When Sc2BiInTe6 (space group Pm) is calculated with PBE+D3(BJ), the cell volume per atom is 30.3 Å³/atom.
When KNaLa2Ti4O12 (space group Imm2) is calculated with MACE-MPA-0 (machine-learned potential), the cell volume per atom is 12.1 Å³/atom.
We ran MACE-MPA-0 (machine-learned potential) on Nb3AsP2 (space group Cm) and found that its cell volume per atom is 16.2 Å³/atom.
We ran PBEsol on InSc4N5 (space group C2/m) and found that its cell volume per atom is 11.4 Å³/atom.